Computed values

compound & space group & system & theory & remark & result \\
\hline
FeCoB & Ima2 & (001) in-plane biaxial strain of +0.75% & DFT-LDA & doubtful & density of states within about 0.2 eV of the Fermi energy 0.802 states/eV per atom \\
MnFe$_4$Pd$_2$Ni$_3$ & P4mm & - & DFT (r2SCAN) & - & density of states within about 0.2 eV of the Fermi energy 0.678 states/eV per atom; spin polarisation of the electronic states near the Fermi level -59.14 %; maximum site-projected spin moment 3.819 μB \\
Cr3Si-type Mo$_3$Os & - & - & PBEsol+SOC & - & density of states within about 0.2 eV of the Fermi energy 1.072 states/eV per atom \\
Ta$_2$WGe$_6$ & C222 & -1.5% strain applied along the [100] axis & rSCAN & - & density of states within about 0.2 eV of the Fermi energy 0.275 states/eV per atom \\
zinc-blende SnGe & - & - & PW91 & doubtful & density of states within about 0.2 eV of the Fermi energy 0.060 states/eV per atom \\
Cs$_2$PdAgF$_6$ & Fm$\bar{3}$m & - & DFT (PBE) & - & density of states within about 0.2 eV of the Fermi energy 0.415 states/eV per atom \\
BaRu$_3$O$_6$ & R3m & with the lattice vectors of BaNb$_3$O$_6$ & DFT (PBEsol) & - & density of states within about 0.2 eV of the Fermi energy 0.683 states/eV per atom \\
CrMoB$_8$ & C2/m & - & MS2 & - & density of states within about 0.2 eV of the Fermi energy 0.110 states/eV per atom \\
Na2PbSnO4 & P-6m2 & at 10 GPa & revTPSS & - & density of states within about 0.2 eV of the Fermi energy 0.133 states/eV per atom \\
Ti2SiGe & Pmmm & +1% biaxial strain in the (001) plane & PBE+SOC & - & density of states within about 0.2 eV of the Fermi energy 0.599 states/eV per atom \\
Ga$_3$BSb$_4$ & R3m & - & DFT (PBEsol) & - & density of states within about 0.2 eV of the Fermi energy 0.043 states/eV per atom \\
ReMo3S8 & - & 2D form, under an in-plane biaxial strain of +1% & DFT (PBE) & - & density of states within about 0.2 eV of the Fermi energy 0.339 states/eV per atom \\
Cu$_3$CSe & Pmmm & uniaxial [100] strain of +1.5%, laterally clamped & PBE+D3(BJ) & - & density of states within about 0.2 eV of the Fermi energy 0.779 states/eV per atom \\
CsRe$_2$P$_2$ & I4/mmm & with the lattice vectors of CsMn$_2$P$_2$ & DFT (PBEsol) & - & density of states within about 0.2 eV of the Fermi energy 0.683 states/eV per atom \\
Ga$_3$AlN$_2$P$_2$ & Cm & +1.5% shear, axes [010] and [100] & WC & - & density of states within about 0.2 eV of the Fermi energy 0.086 states/eV per atom; E$_{strain}$ 0.497 meV atom⁻¹; τ$_{shear}$ 0.683 GPa \\
AuCuSnBi & P3m1 & - & DFT (PBEsol) & - & density of states within about 0.2 eV of the Fermi energy 0.434 states/eV per atom; isotropically averaged Drude plasma energy 7.491 eV; basal-plane Drude plasma energy ħω_p 7.902 eV; intraband plasma frequency ω$_p$ (E ∥ c) 6.594 eV; ρ × λ (directional average) 9.736 10⁻¹⁶ Ω m²; basal-plane ρλ 8.870 10⁻¹⁶ Ω m² \\
HfTi3Si4 & Pm & -4.5% biaxial strain in the (001) plane & DFT-LDA & - & density of states within about 0.2 eV of the Fermi energy 0.314 states/eV per atom; E$_{strain}$ 59.15 meV atom⁻¹; average in-plane stress (σ$_{xx}$ + σ$_{yy}$)/2 (tensile > 0) -14.27 GPa \\
Bi$_2$RuAlO$_6$ & P4/mmm & - & PBEsol+U & - & density of states within about 0.2 eV of the Fermi energy 0.366 states/eV per atom \\
LiO & P4$_2$/mmc & with the lattice vectors of AgO & DFT (PBE) & - & density of states within about 0.2 eV of the Fermi energy 1.282 states/eV per atom; average Fermi velocity 2.155 10⁵ m/s \\
Ti$_2$GaSeS$_2$ & C2 & -1.2% strain applied along the [010] axis & DFT (PBE) & - & density of states within about 0.2 eV of the Fermi energy 0.739 states/eV per atom; E$_{strain}$ 0.530 meV atom⁻¹; axial stress under uniaxial loading (tensile positive) -0.851 GPa \\
B2 CuZr & - & - & revPBE & - & density of states within about 0.2 eV of the Fermi energy 1.399 states/eV per atom; average Fermi velocity 2.946 10⁵ m/s \\
P & Cmce & - & DFT-LDA & - & density of states within about 0.2 eV of the Fermi energy 0.054 states/eV per atom \\
Ti2CN & Pmm2 & - & DFT (PBEsol) & - & density of states within about 0.2 eV of the Fermi energy 0.752 states/eV per atom; average Fermi velocity 2.314 10⁵ m/s \\
Se & Pm$\bar{3}$m & - & LAK & - & density of states within about 0.2 eV of the Fermi energy 0.449 states/eV per atom; average Fermi velocity 16.83 10⁵ m/s \\
Ti$_3$Mo$_3$Al$_4$ & Amm2 & +3.38% shear, axes [001] and [100] & optB88-vdW & - & density of states within about 0.2 eV of the Fermi energy 0.466 states/eV per atom; E$_{strain}$ 6.374 meV atom⁻¹; τ$_{shear}$ 3.812 GPa \\
Janus PtSSe & - & - & DFT (r2SCAN) & doubtful & density of states within about 0.2 eV of the Fermi energy 0.108 states/eV per atom \\
Hf$_2$Zr$_2$NbC$_3$N$_2$ & Imm2 & - & TPSS & - & density of states within about 0.2 eV of the Fermi energy 0.276 states/eV per atom \\
Fe$_4$CoNi & Pm & - & rSCAN & - & density of states within about 0.2 eV of the Fermi energy 0.611 states/eV per atom; spin polarisation of the electronic states near the Fermi level -58.18 %; maximum site-projected spin moment 2.783 μB \\
NiInSi & I4mm & - & revPBE & - & density of states within about 0.2 eV of the Fermi energy 0.533 states/eV per atom; average Fermi velocity 7.734 10⁵ m/s \\
CaCu$_2$Ge$_2$ & I4/mmm & - & SCAN & - & density of states within about 0.2 eV of the Fermi energy 0.294 states/eV per atom \\
NbVSiGe & Pmm2 & pressurized to 10 GPa & PW91 & - & density of states within about 0.2 eV of the Fermi energy 0.461 states/eV per atom \\
FePtNi$_6$ & P4/mmm & +2.4% shear, axes [110] and [001] & DFT (PBEsol) & - & density of states within about 0.2 eV of the Fermi energy 1.248 states/eV per atom; spin polarisation of the electronic states near the Fermi level -61.42 %; maximum site-projected spin moment 2.808 μB; E$_{strain}$ 2.727 meV atom⁻¹; τ$_{shear}$ 3.292 GPa \\